Computed values

Formula & Symmetry & System & Method & Remark & Result \\
\hline
Zr3MgN & Cmcm & Ta_{Zr} defect (15-fold site), 1 in 18 & PBEsol & - & D(E) averaged from about 0.4 eV below to about 0.4 eV above EF 0.650 states/eV per atom \\
NiRu3La2 & R-3m & - & r2SCAN & - & formation energy from the elements -0.22 eV per atom \\
Zn5Cd2S6Te & R3m & V_{S}^{0} defect (site 2 of 6), 42-atom cell & PBE0 & - & calculated largest Eg near the Fermi energy 1.572 eV; calculated gap between the highest occupied and lowest unoccupied levels 1.572 eV \\
InZr2ScN & P4/mmm & Sc_{Zr}^{0} defect, 30-atom cell & PBEsol & - & D(E) averaged from about 0.4 eV below to about 0.4 eV above EF 0.613 states/eV per atom \\
IrW3Ta4 & Pmmm & Hf_{Ta} defect (next to 8 W), 12.5% Hf & optB88-vdW & - & D(E) averaged from about 0.4 eV below to about 0.4 eV above EF 0.569 states/eV per atom \\
In2Sc6N & Fm-3m & - & optPBE-vdW & - & D(E) averaged from about 0.4 eV below to about 0.4 eV above EF 0.925 states/eV per atom \\
Fe2PtB2 & P4/mbm & - & r2SCAN & - & D(E) averaged from about 0.4 eV below to about 0.4 eV above EF 0.578 states/eV per atom; spin polarization ratio near the Fermi energy -47.20 %; arithmetic mean of the Voigt and Reuss shear moduli 103.3 GPa; polycrystalline Young's modulus (Hill) 268.0 GPa; single-crystal elastic constant C11 435.6 GPa; single-crystal elastic constant C12 166.9 GPa \\
anti-CdI2-type Ti2O & - & N_{O} defect, 11.1% N & SOGGA & doubtful: the average over energy may be far from the value at the Fermi level itself, and can even change the other way & D(E) averaged from about 0.4 eV below to about 0.4 eV above EF 0.458 states/eV per atom \\
ordered Hf0.5Ti1.5NiSi2 & Amm2 & - & MS-B86bl & - & cell volume per atom 14.3 Å^3/atom \\
BiFeSbF8 & Cm & - & HSE06 & - & highest spin magnetic moment among all atomic sites 3.617 Bohr magnetons; FeBi2F8–FeSb2F8 mixing energy (C2/m endmembers as reference) 11.43 meV/atom \\
SnMgYb & P31m & In_{Sn} defect (next to 3 Mg and 6 Yb), 1 in 9 & r2SCAN & doubtful & unit-cell parameter a 7.603 Å; length of lattice vector c 4.647 Å; average of the 9 shortest interatomic distances from the doping site 3.121 Å \\
AuPd2Pt & R-3m & - & PBEsol & - & D(E) averaged from about 0.2 eV below to about 0.2 eV above EF 1.499 states/eV per atom; ⟨vF⟩ 3.077 10⁵ m/s \\
Ga6In6As11P & Amm2 & - & PBEsol & - & maximum zone-centre phonon frequency ω_max of the modelled cell 342.9 cm^-1; InGaP2–InGaAs2 mixing energy (Cmmm endmembers as reference) 1.467 meV/atom \\
AgPt3 & I4/mmm & Zn_{Ag} defect, 1 in 8 & HSE06 & - & substitution energy -1.81 eV \\
MoNb6 & C2/m & (100) slab, 5.1 Å film & PBEsol & - & vacuum work function 4.14 eV \\
In2IrBa & Cmcm & (001) slab, 16.1 Å film & r2SCAN & - & calculated E_gap 0.00 eV \\
ZrMoSe4 & - & P substituting for Se (next to 2 Mo and 1 Zr) in a sheet, 1 in 24 & HSE06 & doubtful: a missing or small moment may come from starting with too little spin, or none & vacuum work function 5.48 eV \\
Cr9Mo4 & R-3m & - & PET-OMat-S (machine-learned potential) & - & arithmetic mean of the Voigt and Reuss shear moduli 61.36 GPa; polycrystalline Young's modulus (Hill) 168.8 GPa; single-crystal elastic constant C11 316.6 GPa; single-crystal elastic constant C12 191.4 GPa; single-crystal elastic constant C13 170.2 GPa; single-crystal elastic constant C33 328.8 GPa \\
Fe2YGe2 & I4/mmm & (100) slab, 3.9 Å film & PBEsol & - & net magnetic moment μ 0.55 μ_B/atom \\
W2RuSe4 & P-1 & (010) surface, 13.2 Å film & r2SCAN & - & E_vac − E_CBM 4.38 eV \\
RhNb4Ti4 & I4/mmm & V_{Ti}^{0} defect, 27-atom cell, from the pure elements & OFR2 & doubtful: it includes the strain energy of another functional's geometry & defect formation energy 2.87 eV \\
K2LiSb & Cmcm & - & r2SCAN & - & cell volume per atom 35.6 Å^3/atom \\
Sr2Y2Cu2SeSTe4 & Amm2 & - & PBEsol & - & formation energy from the elements -1.36 eV per atom \\
Al2ScB3N6 & P31m & - & PBEsol & doubtful: the cell and its end members may not have kept one structure & AlBN2–ScBN2 mixing energy (P3m1 endmembers as reference) 10.96 meV/atom \\